First-principles data

Task: estimate the PET-MAD-S 1.6 (machine-learned potential) result for Mg2GeSe4 (space group Fd-3m).
Answer: bulk modulus B_0 60 GPa

Task: estimate the r²SCAN+D3(BJ) result for Hf₄SeSTe₆ (space group P3m1).
Answer: bulk modulus B_0 27 GPa